[r2SCAN] Ga2 Ir1 Rh1 in Fm-3m, #225: spectral reflectance R(λ) at 450 nm = 47 %, spectral reflectance R(λ) at 550 nm = 46 %, spectral reflectance R(λ) at 633 nm = 47 %, spectral reflectance R(λ) at 650 nm = 48 %
[r2SCAN+rVV10] RbMnSbSe3 in Cmc21: average Rb Bader charge = 0.81 e, average Mn Bader charge = 1.06 e, average Sb Bader charge = 1.02 e, average Se Bader charge = -0.96 e
[r2SCAN] Co2 Cr8 Cu1 Fe1 S16 in R3m, #160: average Cu Bader charge = 0.60 e, average Co Bader charge = 0.96 e, average Fe Bader charge = 1.22 e, average Cr Bader charge = 1.41 e, average S Bader charge = -0.94 e
[r2SCAN] Hf1 N4 Zr4 in I4/m, #87: incompressibility = 223 GPa